DFT results

## Y$_2$TiRh$_5$B$_2$ in No. 127
r²SCAN results
heat of formation: -0.85 eV atom⁻¹

## NbRuSi in Ima2
r²SCAN results
ω$_p$: 2.03 eV
Fermi velocity v$_F$ (rms): 1.94 ×10⁵ m/s
ρ$_0$ × λ: 25.3 ×10⁻¹⁶ Ω m²
minimum plasma frequency: 1.29 eV
plasma frequency along the direction where it is highest: 2.87 eV
ρλ along the most favorable axis: 12.7 ×10⁻¹⁶ Ω m²

## Ca$_3$Ga$_2$N$_4$ in No. 12
r²SCAN results
C$_{46}$: 2.4 GPa

## NbPd3 in P63/mmc
r²SCAN results
Nb-site V$_{zz}$: -7.72 ×10²¹ V/m²
asymmetry parameter of the electric field gradient at Nb: 0.00
absolute value of the nuclear quadrupole coupling constant of niobium: 59.7 MHz
highest-frequency Nb NQR line: 9.95 MHz
Pd-site V$_{zz}$: 7.30 ×10²¹ V/m²
asymmetry parameter of the electric field gradient at Pd: 0.00

## CoPt in No. 63
r²SCAN results
logarithmic derivative of the magnetic moment with respect to volume: 0.29
bulk modulus: 232 GPa

## C$_{11}$H$_9$ClO$_4$ in No. 4
r2SCAN with spin–orbit coupling results
valence-band spin splitting Δ$_v$: 0.00 meV
SOC-induced conduction-band spin splitting: 0.00 meV

## Ca$_2$Pd$_{12}$Si$_7$ in No. 147
r²SCAN results
hyperbolic bandwidth: 0.00 eV
avg. Im ε$_{inter}$ for λ from 800 to 2500 nm: 45

## Na$_3$Bi$_2$InS$_6$ in No. 12
r²SCAN results
Bi 6s orbital occupancy per atom: 2.0
bismuth 6s band centre (filled states only, valence band top at zero): -9.63 eV
Bi 6p orbital occupancy per atom: 2.1
In 5s orbital occupancy per atom: 0.9
indium 5s band centre (filled states only, valence band top at zero): -5.92 eV
In 5p orbital occupancy per atom: 1.6

## Cu$_5$Au$_6$Ga in No. 10
r²SCAN results
absorption cross section per particle volume (C$_{abs}$/V) for a small sphere immersed in water, 400 to 700 nm: 28 μm²/μm³
absorption cross section per particle volume (C$_{abs}$/V) for a small sphere immersed in water, 700 to 1350 nm: 1.6 μm²/μm³

## Cs$_2$RbMg$_3$H$_9$ in No. 166
r²SCAN results
closest Mg–H contact distance: 1.98 Å
closest Rb–H contact distance: 3.07 Å
closest Cs–H contact distance: 3.10 Å

## Pd$_2$Au$_3$Bi$_2$ in No. 2
r²SCAN results
interband ε$_2$ at 3 eV: 13
interband ε$_2$ at 5 eV: 6.6

## LiNO2·H2O in P21/c
r2SCAN+rVV10 results
avg. Bader charge (Li): 0.91 e
avg. Bader charge (N): 0.48 e
avg. Bader charge (H): 0.63 e
avg. Bader charge (O): -0.88 e

## Y$_2$Ir$_3$Ga$_9$ in No. 63
r²SCAN results
V/N: 16.5 Å3/atom

## TlCdO(PO4) in C2/c
HSE results
calculated bandgap: 2.74 eV

## V4CrGa in C2/m
r²SCAN results
V 3d orbital occupancy per atom: 3.9
V 3d-band center vs. E$_F$ (occupied states): -1.61 eV
Cr 3d orbital occupancy per atom: 5.1
Cr 3d-band center vs. E$_F$ (occupied states): -1.94 eV
Ga 4s orbital occupancy per atom: 1.2
Ga 4s-band center vs. E$_F$ (occupied states): -7.42 eV

## SrIrCuAl$_5$ in No. 44
r²SCAN results
absorption cross section per particle volume (C$_{abs}$/V) for a small sphere immersed in water, 400 to 700 nm: 17 μm²/μm³
absorption cross section per particle volume (C$_{abs}$/V) for a small sphere immersed in water, 700 to 1350 nm: 4.6 μm²/μm³